Mg2GeS4 [Pnma] by G0W0@r2SCAN, before the exciton → theoretical G0W0 band gap without excitonic effects 4.24 eV
Ti2Mn3Co [P63/mmc] by DFT-r2SCAN → ΔEf -0.18 eV/atom
Rh2WO6 [P42/mnm], (100) surface by DFT-r2SCAN → surface energy σ 1.59 J m⁻²
Li6TiSi [P4/nmm] by DFT-r2SCAN → ΔEf -0.11 eV/atom
LiMg2CoFeS5 [P1] by DFT-r2SCAN → modulus of rigidity (G) 20 GPa, Young's modulus 53 GPa
triclinic MnGa3O6 [P-1, no. 2] by r2SCAN+U → V/N 10.7 Å^3/atom
hexagonal Cu3ZrO5 [P63/mmc, no. 194] by DFT-r2SCAN (remark: the magnetic order is undecided) → magnetization M 0.02 μ_B/atom
Nb6Si5 [Ibam], no spin by DFT-r2SCAN → V/N 15.7 Å^3/atom
o-silicon phosphide by the RPA on formation and cohesion (on r2SCAN's orbitals) → cohesive energy in the random-phase approximation 4.09 eV/atom, E_f (RPA) -0.18 eV/atom [expt.: formation enthalpy -61.9 kJ/mol (298 K)]
CaMnAl2O6 [Cmcm] by r2SCAN+U → theoretical smallest direct band-gap energy Eg,dir 3.27 eV
triclinic LaMnAlO4 [P1, no. 1] by r2SCAN+U → largest local moment 4.21 Bohr magnetons, magnetization 0.00 T, E(lowest non-FM order) − E(FM) -75 meV per magnetic atom
tetragonal HfVFeC [P4mm, no. 99] by DFT-r2SCAN (remark: the magnetic order is undecided) → magnetization M 0.17 μ_B/atom
wurtzite cadmium(II) oxide by DFT-r2SCAN → ρ 6.56 g/cm³, formation energy with respect to competing phases 78 meV atom⁻¹, cohesive energy Ec 3.13 eV/atom [expt.: CdO (Fm-3m): cohesive energy 147.5 kcal/mol (atomization energy per formula unit); CdO (cubic, Fm-3m): density 8150 kg/m³ (298 K)]
triclinic Be2B6O11 [P-1, no. 2] by DFT-PBEsol → V/N 7.1 Å^3/atom
V3NiSb5 [C2/m] by r2SCAN+rVV10 → magnetization M 0.00 μ_B/atom
monoclinic AlGeBi [Pm, no. 6] by r2SCAN+rVV10 → V/N 25.2 Å^3/atom